First-principles data

Task: estimate the rev-vdW-DF2 result for AlH(CH3)2 adsorbed on Al/Ru-terminated RuAl(110) (remark: this method missed its lab check on binding energies; some starts fell apart, so it may be short-lived).
Answer: Gibbs adsorption energy within the harmonic approximation at 200 °C and 10 Pa -1.46 eV, Gibbs adsorption energy within the harmonic approximation at 300 °C and 10 Pa -1.19 eV and Gibbs adsorption energy within the harmonic approximation at 400 °C and 10 Pa -0.92 eV

Task: estimate the r2SCAN result for a Zn atom (bonded to 4 O; 2.29 Å from the defect) at an O vacancy holding two H (charge 0; as two H on metals; the missing O was bonded to 4 Zn; nearest metals Zn at 1.9 Å, Zn at 1.9 Å, Zn at 2.3 Å, Zn at 2.4 Å and Zn at 3.1 Å) in amorphous In-Zn oxide (In:Zn = 1:5) (remark: not checked against measurements; a learned potential made the glass; with the core hole its sign may differ).
Answer: Zn 1s BE shift (initial state only) vs. mean Zn BE of the defect-free film 0.24 eV and Zn 1s binding energy shift in the initial-state approximation, relative to the same atom without the defect 0.31 eV

Q: What does BEEF-vdW on rev-vdW-DF2 geometries give for an ordered monolayer of the amine C18H39N (R-NH2 → RNH2*, R = octadecyl) on bare tetragonal SrTiO3(001), SrO-ended (remark: this kind of calculation missed its lab check)?
A: The energetically most favourable coverage on a per-molecule basis, of 3.3 and 4.95 is 3.30 molecules/nm².

Q: What does r2SCAN give for an O atom (bonded to 4 Zn; 3.10 Å from the defect) at two interstitial H from a split H2 (charge 0; as one H on metal and a hydroxyl; the metals nearest to either H are Zn at 1.6 Å, Zn at 1.7 Å, Zn at 2.5 Å, Zn at 2.5 Å and In at 2.7 Å) in amorphous In-Zn oxide (In:Zn = 1:3) (remark: not checked against measurements; a learned potential made the glass; includes a lasting rearrangement of the glass; with the core hole its sign may differ)?
A: The O 1s BE shift (initial state only) vs. mean O BE of the defect-free film is -0.08 eV and the O 1s binding energy shift in the initial-state approximation, relative to the same atom without the defect is -0.08 eV.

Q: What does r2SCAN+rVV10 give for the band of the symmetric Ge-H stretch of GeH2 bonded to two Ge (one mode per cell) at the reacting site after the step Ge2H6(g) → Ge2H5* + H* (at neighbouring atoms of two dimers in one row (bare Si and bare Ge)) on silicon (001) (clean, 2x1 reconstruction) (2.4 nm² per periodic cell) (remark: the product may have lower forms)?
A: The average length of the stretching bonds is 1.529 Å and the bond-parallel Cartesian force constant k_∥ between the two bonded atoms is 16.0 eV/Å².

Task: estimate the HSE06 on r2SCAN geometries result for a Zn atom (bonded to 4 O; 3.70 Å from the defect) at interstitial H (charge -1; as a hydroxyl; nearest metals Zn at 2.6 Å, Zn at 2.6 Å, In at 2.7 Å, In at 2.7 Å and Zn at 3.0 Å) in amorphous ternary oxide containing indium and zinc in a mole ratio of 1 to 1 (remark: such values missed their lab check; a learned potential made the glass; it may ionize in a larger cell; metals trap two of the electrons, and in HSE06 such forms are almost never as stable as charge +1; includes a lasting rearrangement of the glass).
Answer: C_Q(⁶⁷Zn) 27.5 MHz

Task: estimate the harmonic transition-state theory on rev-vdW-DF2 result for the reaction CH3OH* → CH3O* + H* on Rh(111) precovered with 3.0 PF3 per nm² (1.01 nm² cell) (remark: this method missed its lab check on clean surfaces' barriers).
Answer: log10 of the forward rate coefficient in s⁻¹ at 200 °C 5.8, log10 of the forward rate coefficient in s⁻¹ at 300 °C 7.0, log10 of the forward rate coefficient in s⁻¹ at 400 °C 7.9 and log10 of the reverse reaction rate per site in s⁻¹ at unit coverages and 300 °C 5.7

Task: estimate the ωB97X-D3(BJ) result for gaseous Cr(CO)4(PF3)⁺ (doublet, cation of: tetracarbonyl(trifluorophosphine)chromium) (remark: a ground state's spin is unsure).
Answer: net Hirshfeld charge on the Cr atom 0.35 e, minimum Hirshfeld charge on a single CO ligand 0.10 e, maximum Hirshfeld partial charge among the CO ligands 0.12 e, PF3 ligand charge (Hirshfeld) 0.21 e, Hirshfeld spin population ρ_spin(Cr) 0.91 and minimum Hirshfeld spin population on a single CO ligand 0.01

Q: What does r2SCAN give for a Zn atom (neighbours O at 1.89, 1.96 and 2.02 Å; H at 1.68 Å; nearest metal Zn at 2.73 Å; 1.68 Å from the defect) at an O vacancy holding one H (charge +1; as H on metal; the missing O was bonded to 1 In and 3 Zn; nearest metals Zn at 1.7 Å, In at 1.9 Å, Zn at 2.2 Å, Zn at 2.7 Å and In at 3.3 Å) in amorphous ternary oxide containing indium and zinc in a mole ratio of 1 to 2 (remark: not checked against measurements; a learned potential made the glass; without the cell's charged background, about 0.2 eV higher per unit of positive charge; with the core hole its sign may differ)?
A: The Zn 1s BE shift (initial state only) vs. mean Zn BE of the defect-free film is 1.03 eV and the Zn 1s binding energy shift in the initial-state approximation, relative to the same atom without the defect is 0.89 eV.

Task: estimate the r2SCAN+rVV10 result for the reaction O-H* + O-Si(SiCl3)Cl2* → (O)2Si(SiCl3)Cl* + HCl (later ligand exchange; following O-H* + Si2Cl6 → O-Si(SiCl3)Cl2* + HCl; the grafted Si is bonded to two O and one OH of the surface; SiCl3 = trichlorosilyl) on hydroxylated monoclinic HfO2(001), with 7.6 bridging OH per nm² (1.06 nm² cell) (remark: this method missed its lab check on barriers; the products lie above the transition state; the saddle covers only part of the step; the saddle may be that of another motion).
Answer: activation energy 1.29 eV

Q: What does r2SCAN give for an O atom (bonded to 3 Ga at 1.88 to 1.90 Å) in amorphous ternary oxide containing gallium and zinc in a mole ratio of 5 to 1 (pristine, quenched model 3) (remark: such values missed their lab check; a learned potential made the glass)?
A: The ¹⁷O quadrupole coupling C_Q (eQV_zz/h) is 5.49 MHz and the electric field gradient asymmetry parameter is 0.56.

Q: What does transition-state theory on r2SCAN+rVV10 give for the etch step *PH2 + *PH → *P + PH3(g) (PH3 forming from PH2 and a neighbouring PH; once the site has reacted with 3 HCl) on adsorbate-free GaP(110) (A_cell = 1.25 nm²) (remark: not checked against measurements; the initial surface may have a lower form; the products lie above the transition state)?
A: The barrier-crossing rate constant at 25 °C, expressed as log10(k/s⁻¹) is -15.7, the barrier-crossing rate constant at 250 °C, expressed as log10(k/s⁻¹) is -2.9 and the barrier-crossing rate constant at 600 °C, expressed as log10(k/s⁻¹) is 4.0.

Task: estimate the G0W0@ωB97X-D3(BJ)//ωB97X-D3(BJ) result for gaseous Ge(CH2Ph)Cl3 (name: (benzyl)trichlorogermane) (remark: not checked against measurements).
Answer: binding energy of occupied level 16, counted from the highest, with levels of like energy grouped 22.4 eV, binding energy of occupied level 17, counted from the highest, with levels of like energy grouped 23.8 eV, binding energy of occupied level 18, counted from the highest, with levels of like energy grouped 24.7 eV, binding energy of occupied level 19, counted from the highest, with levels of like energy grouped 24.9 eV, binding energy of occupied level 20, counted from the highest, with levels of like energy grouped 26.1 eV and binding energy of occupied level 21, counted from the highest, with levels of like energy grouped 26.8 eV

Task: estimate the ωB97X-D3(BJ) result for gaseous Zr(SiMe3)(OMe)3⁺ (doublet, cation of: trimethoxo(trimethylsilyl)zirconium).
Answer: r(Zr-Si) 2.903 Å, central atom–ligand distance d(Zr–O) 1.895 Å, oxygen–zirconium–oxygen angle 116 °, minimum bond angle θ(O–Zr–Si) 99 ° and maximum O-Zr-Si angle 104 °

Task: estimate the G0W0@ωB97X-D3(BJ)//ωB97X-D3(BJ) result for gaseous TePh2 (name: diphenyltellurium).
Answer: binding energy of occupied level 1, counted from the highest, with levels of like energy grouped 7.4 eV

Q: What does PBEsol on r2SCAN geometries give for V migration by the vacancy mechanism in TaN in P-62m (on Ta's site, paired with a vacancy of Ta, rich limits set by the pure elements or spontaneous vacancies, ignoring other compounds) (remark: the same calculation in r2SCAN missed its lab check; may not be converged with the cell's size; diffusion in real samples may be far faster)?
A: The diffusion activation energy at the equilibrium vacancy concentration under Ta-rich conditions is 6.99 eV and the diffusion activation energy at the equilibrium vacancy concentration under N-rich conditions is 4.30 eV.

Q: What does rev-vdW-DF2//r2SCAN+rVV10 give for the etch step (*Ge)GeF3 → *GeF + GeF2(g) (GeF2 leaving; once the site has reacted with 2 HF) on hydrogen-terminated germanium (110) with one Ge-H bond per top-layer atom (A_cell = 1.36 nm²) (remark: r2SCAN+rVV10 missed its lab check on barriers)?
A: The energy barrier is 0.45 eV.

Task: estimate the DD-r2SCAN result for the Mg_{Si}-Sn_{Si} associate in α-quartz silica in P3221 (lowest-energy configuration for each charge state) (remark: not checked against measurements).
Answer: lowest principal value of the elastic dipole tensor for q = -2, E_F = E_VBM (positive = expansive) 0.1 eV, P_2 (principal elastic dipole components ordered P_1 ≤ P_2 ≤ P_3, positive = expansive), q = -2, E_F = E_VBM 5.5 eV and P_1 in the -2 charge state for E_F = E_v (elastic dipole principal values ordered P_1 ≥ P_2 ≥ P_3, positive for dilatation of the crystal) 11.8 eV

Task: estimate the transition-state theory on r2SCAN+rVV10 with PBEsol's prefactor result for a single Mn adatom on the V(110) surface (remark: this method missed its lab check on barriers; functionals disagree on its spin; the slab's magnetism may be an artefact).
Answer: hop frequency per pathway in the easiest direction at 25 °C 5.3e+09 s⁻¹, hop frequency per pathway in the easiest direction at 100 °C 1.8e+10 s⁻¹ and hop frequency per pathway in the easiest direction at 250 °C 7.3e+10 s⁻¹

Q: What does LAK on r2SCAN geometries give for an O atom (bonded to 3 Ga; 2.46 Å from the defect) at an O vacancy with two H 3.9 and 4.1 Å away (charge 0; as two H on metals; the missing O was bonded to 3 Ga; the metals nearest to the vacant site are Ga at 2.1 Å, Ga at 2.1 Å, Ga at 2.8 Å, Ga at 2.9 Å and Ga at 2.9 Å) in amorphous In-Ga oxide (In:Ga = 1:5) (remark: such values missed their lab check; a learned potential made the glass; includes a lasting rearrangement of the glass)?
A: The ¹⁷O quadrupole coupling C_Q (eQV_zz/h) is 5.20 MHz.

Task: estimate the LAK on r2SCAN geometries result for an H atom (neighbours Ga at 1.72 Å (which has 4 O), Ga at 1.75 Å (4 O); nearest O at 2.48 and 2.54 Å) at an O vacancy holding one H (charge -1; as H on metal; the missing O was bonded to 1 In and 3 Ga; nearest metals Ga at 1.7 Å, Ga at 1.9 Å, Ga at 2.2 Å, In at 2.5 Å and Ga at 3.4 Å) in amorphous ternary oxide containing indium and gallium in a mole ratio of 1 to 2 (remark: such values missed their lab check, which had only other elements; a learned potential made the glass; it may ionize in a larger cell; metals trap two of the electrons, and in HSE06 such forms are almost never as stable as charge +1).
Answer: ²H quadrupole coupling constant C_Q 0.084 MHz and electric field gradient asymmetry parameter 0.04

Task: estimate the RPBE on rescaled r2SCAN geometries result for a Cl_{i} center in ditungsten carbide in P-31m (P_HCl = P_H2 = 1 bar, solid solution only, compounds not considered) (remark: not checked against measurements).
Answer: log10 of the chlorine solubility (atoms per host atom) at 100 °C -96.7, log10 of the chlorine solubility (atoms per host atom) at 400 °C -56.3 and log10 of the chlorine solubility (atoms per host atom) at 800 °C -37.4

Q: What does RPBE//r2SCAN+rVV10 give for the ligand transfer F* + Si(CH3)4 → CH3* + SiF(CH3)3, which hands CH3 to a top Pb atom (originally bonded to 7 F) on PbF2(111) in the β phase (1.35 nm² slab cell) (remark: not checked against measurements; a surface atom is also pulled from its site; may include a rearrangement of the surface)?
A: The ΔE (separated reactants → separated products) is 1.02 eV, the energy of the adsorbed product state with respect to the separated reactants is 1.08 eV and the product desorption energy is -0.06 eV.

Task: estimate the r2SCAN on HSE06 geometries result for the Be_{Ga}-Zn_{Ga} associate in wurtzite gallium nitride (charge -1, spin 1/2, about C1 symmetry, nucleus: N with 1 Be at 1.81 Å, 2 Ga at 1.95 to 1.96 Å and 1 Zn at 2.30 Å, with the most spin) (remark: in a test radical the isotropic part was over 25% off the all-electron value).
Answer: ¹⁴N Fermi contact hyperfine constant 38.8 MHz and dipolar hyperfine coupling T of ¹⁴N (A∥ = A_iso + 2T) 28.3 MHz